r2SCANh run on RbLuO2 (#194) finished: formation enthalpy = -3.0 eV/atom
r2SCAN+rVV10 run on Mg2TiO3(TeO3) (R-3) finished: volume per atom = 12 Å³ per atom
r2SCAN run on orthorhombic AgInS2 finished: r2SCAN electronic dielectric constant = 6.46
HSE06 run on hexagonal LiI finished: formation enthalpy = -1.4 eV/atom; vs experimental value: LiI (cubic, Fm-3m): formation enthalpy -271 kJ/mol
r2SCAN run on LaGdRu6C2 (#225) finished: net spin moment = 0.7 μB/atom
r2SCAN run on Ti4MoAl5 (#83) finished: theoretical density = 4.43 g/cm3, density of states at the Fermi energy = 0.51 per eV per atom
r2SCAN run on CsN3 (#12) finished: theoretical density = 3.41 g/cm3, energy relative to the most stable decomposition products = 12 meV atom⁻¹, cohesive energy (E_coh) = 3.94 eV/atom; vs experimental value: CsN3 (I4/mcm): density 3.5 g/cm³ (approximate)
r2SCAN+rVV10 run on Th(PO4)I (#29) finished: net spin moment = 0.0 μB/atom
r2SCAN run on U2As3Se (#99) finished: largest atom-resolved magnetic moment = 2.28 μ_B, J_s = 0.00 T, abs(P(E_F)) = 0.0 %, min(E_non-FM) − E_FM = -7 meV per magnetic atom
HSE06 run on costibite CoSbS (#31) finished: computed band gap = 0.6 eV; vs experimental value: CoSbS (phase not stated): band gap 0.69 eV (from high-temperature resistivity, resistivity Arrhenius fit)
r2SCAN+D4 run on (BCl3)(BrCl) (#8) finished: net spin moment = 0.0 μB/atom
r2SCAN+rVV10 run on Sr3SnSe4 (P4/mmm) finished: formation enthalpy = -1.9 eV/atom